DFT results

PBEsol run on Mo4Cu3Pt [Cmm2] finished: formation energy = 0.1 eV/atom
r2SCAN run on CuInAl₃GaO₈ [R3m] (remark: without LO-TO splitting) finished: highest zone-center phonon frequency = 782 cm-1
AM05 run on zirconium titanium oxide Zr₃TiO₈ [P-43m], ε_biax = -1.6% in the (001) plane finished: volume = 11 Å³/atom
MACE-MPA-0 (machine-learned potential) run on scandium palladium germanide ScPdGe [P-62m] finished: volume = 17 Å³/atom
PET-MAD-S 1.6 (machine-learned potential) run on Ag₂CdGeS₂Te₂ [C2] finished: formation energy = -0.3 eV/atom
HSE06 run on intermetallic NiAu₄Cu₂ [I4/mmm] finished: density of states within about 0.2 eV of the Fermi level = 0.256 states/eV per atom
HSE06 run on Ga2Te5 [I4/m], +2.25% uniaxial strain along [100], other dimensions held finished: lowest optical phonon at the zone centre (negative if imaginary) = 63.17 cm⁻¹
HSE06 run on Ni₄TeS₃ [Pm], ε_[100] = +0.75%, uniaxial finished: calculated band gap = 0.0 eV